Computed values

With DFT (PBE), we obtain for InGaSb2 (space group Ima2) (remark: doubtful: it includes the strain energy of another functional's geometry) an E_form of -0.1 eV/atom.

Calculations on SiO2 (space group I4/mmm) with DFT (PBE) yield an E_form of -2.7 eV/atom. As measured, SiO2 (low quartz (α-quartz), P3121) has a formation enthalpy of -910.9 kJ/mol (298 K).

Calculations on HfGe2SiO8 (space group Pmmm, #47) with DFT (PBE) yield an E_form of -2.1 eV/atom.

Calculations on KAlTi2O6 (space group P4/mmm, #123) with r2SCAN meta-GGA yield an E_form of -2.5 eV/atom.

Calculations on CoRh (space group P3m1, #156) with DFT (PBE) yield an E_form of 0.1 eV/atom.

With DFT (PBE), we obtain for VW2MoSi8 (space group P2/m, #10) an E_form of -0.4 eV/atom.

With WC, we obtain for HfTaCSi (space group R3m, #160) (remark: doubtful: it includes the strain energy of another functional's geometry) an E_form of -0.6 eV/atom.

Calculations on SiTeO4 (space group Cmmm, #65) with rSCAN (remark: doubtful: it includes the strain energy of another functional's geometry) yield an E_form of -1.6 eV/atom.

With r2SCAN meta-GGA, we obtain for Nb3Hf2C2N3 (space group Imm2) an E_form of -1.3 eV/atom.

With DFT (PBEsol), we obtain for Ge3Sn3N8 (space group P-6, #174) an E_form of 0.0 eV/atom.

With PBE+U, we obtain for Ba3Nb2VO9 (space group P-3m1, #164) an E_form of -3.2 eV/atom.

Calculations on Ta2Nb3P5 (space group R-3m, #166) with DFT (PBE) yield an E_form of -0.6 eV/atom.